Computed values

Task: estimate the PBE result for the point defect Si_Ga in A15 Nb3Ga (1 in 8).
Answer: density of electronic states g(E) within roughly 0.4 eV on either side of the Fermi level 1.239 states/eV per atom

Task: estimate the r²SCAN result for a neutral O vacancy in AgO (P42/mmc) (32-atom cell).
Answer: density of electronic states g(E) within roughly 0.4 eV on either side of the Fermi level 0.398 states/eV per atom

Task: estimate the LDA result for trigonal ZrGeS3Se (P3m1, No. 156).
Answer: density of electronic states g(E) within roughly 0.4 eV on either side of the Fermi level 0.157 states/eV per atom

Q: What does PBEsol give for hexagonal Th5Bi3 (P6_3/mcm, No. 193)?
A: The density of electronic states g(E) within roughly 0.4 eV on either side of the Fermi level is 1.226 states/eV per atom.

Q: What does LDA give for Si3C (P3m1)?
A: The density of electronic states g(E) within roughly 0.4 eV on either side of the Fermi level is 0.209 states/eV per atom.

Task: estimate the PBE result for monoclinic VCo4Ni3Si4 (Pm, No. 6).
Answer: density of electronic states g(E) within roughly 0.4 eV on either side of the Fermi level 0.821 states/eV per atom

Q: What does r²SCAN give for the point defect Cd_Li in hexagonal Li2AgP (P6_3/mmc, No. 194) (6.25% Cd)?
A: The density of electronic states g(E) within roughly 0.4 eV on either side of the Fermi level is 0.082 states/eV per atom.

Q: What does BLYP give for the point defect V_Zr^{0} in hexagonal ZrWN2 (P-6m2, No. 187) (32-atom cell)?
A: The density of electronic states g(E) within roughly 0.4 eV on either side of the Fermi level is 0.406 states/eV per atom.

Q: What does vdW-DF-C09 give for the point defect V_Si^{0} (site 1 of 5) in trigonal SnSi5 (P-3m1, No. 164) (36-atom cell)?
A: The density of electronic states g(E) within roughly 0.4 eV on either side of the Fermi level is 0.155 states/eV per atom.

Task: estimate the PBEsol result for trigonal Li3Ag5 (P3m1, No. 156).
Answer: density of electronic states g(E) within roughly 0.4 eV on either side of the Fermi level 0.317 states/eV per atom

Q: What does revPBE+D3 give for AlGa3C2O2 (Pm)?
A: The density of electronic states g(E) within roughly 0.4 eV on either side of the Fermi level is 0.107 states/eV per atom.

Q: What does rSCAN give for MnAsO3 (R3m)?
A: The density of electronic states g(E) within roughly 0.4 eV on either side of the Fermi level is 0.137 states/eV per atom, the spin polarization near EF is 100 % and the largest atomic spin magnetic moment is 3.803 Bohr magnetons.